bare amorphous Al$_{2}$O$_{3}$, one impact of a neutral 35 eV Ar atom, incident along the normal, on a line that passes 0.79 Å from O 0.6 Å below the top and 0.88 Å from Al 1.2 Å below the top, slab at 0 K | r2SCAN+rVV10 on r2SCAN geometries (remark: not checked against measurements; one trajectory, not a mean; a learned potential made the glass) | residual energy change ΔE (relaxed slab and departed species at rest minus unperturbed slab and free projectile) 1.67 eV
rearranged form of amorphous SiO2 with F, one impact of a neutral 5 eV O atom, incident along the normal, on a line that passes 0.56 Å from F 1.4 Å below the top and 0.92 Å from Si 2.3 Å below the top, slab at 0 K | DFT (r2SCAN) (remark: not checked against measurements; one trajectory, not a mean; a learned potential made the glass) | post-impact energy change, relaxed slab holding the O plus departed species at rest, referenced to the pristine slab plus free projectile -0.23 eV
bare amorphous InGaZnO$_{4}$, one impact of a neutral 25 eV Ar atom, incident along the normal, on a line that passes 0.86 Å from O 2.0 Å below the top and 1.02 Å from Zn 2.0 Å below the top, slab at 0 K | PBEsol on r2SCAN geometries (remark: not checked against measurements; one trajectory, not a mean; a learned potential made the glass) | residual energy change ΔE (relaxed slab and departed species at rest minus unperturbed slab and free projectile) 1.39 eV
β-Si$_{3}$N$_{4}$(0001) with 6.0 NH$_{2}$ and 6.0 NH groups per nm², Cl-substituted at 6.0 NH$_{2}$ sites per nm², one impact of a neutral 25 eV Ar atom, incident along the normal, on a line that passes 0.08 Å from H 0.7 Å above the top and 0.49 Å from N 0.1 Å below the top, slab at 0 K | DFT (r2SCAN) (remark: not checked against measurements; one trajectory, not a mean) | residual energy change ΔE (relaxed slab and departed species at rest minus unperturbed slab and free projectile) 2.04 eV
pristine Ge(100) in the p(2×2) asymmetric-dimer structure, one impact of a neutral 25 eV Ar atom, incident along the normal, on a line that passes 1.00 Å from Ge 1.6 Å below the top and 1.57 Å from Ge 3.0 Å below the top, slab at 0 K | PBEsol on r2SCAN geometries (remark: not checked against measurements; not converged with the k-mesh; one trajectory, not a mean) | residual energy change ΔE (relaxed slab and departed species at rest minus unperturbed slab and free projectile) 3.93 eV
F-modified Si(100) (13.5 F nm⁻² added to the bare p(2×2) buckled-dimer reconstruction), one impact of a neutral 50 eV Ar atom, incident along the normal, aimed at a point 0.1 Å from the highest Si atom, on a line that passes 1.30 Å from F 0.8 Å above the top and 1.50 Å from F 0.6 Å above the top, slab at 0 K | r2SCAN+rVV10 on r2SCAN geometries (remark: not checked against measurements; the slab is thin for this impact; one trajectory, not a mean) | residual energy change ΔE (relaxed slab and departed species at rest minus unperturbed slab and free projectile) 7.30 eV
bare (0001) face of Ru, one impact of a neutral 5 eV Cl atom, incident along the normal, aimed at a point 0.1 Å from the highest Ru atom, on a line that passes 0.10 Å from Ru at the top and 1.48 Å from Ru 2.0 Å below the top, slab at 0 K | RPBE on r2SCAN geometries (remark: not checked against measurements; one trajectory, not a mean) | post-impact energy change, relaxed slab holding the Cl plus departed species at rest, referenced to the pristine slab plus free projectile -3.33 eV
bare W(100), one impact of a neutral 25 eV He atom, incident along the normal, on a line that passes 1.63 Å from W at the top and 1.06 Å from W 1.5 Å below the top, slab at 0 K | PBEsol on r2SCAN geometries (remark: not checked against measurements; a longer run might end differently; the slab is thin for this impact; one trajectory, not a mean) | post-impact energy change, relaxed slab holding the He plus departed species at rest, referenced to the pristine slab plus free projectile 5.64 eV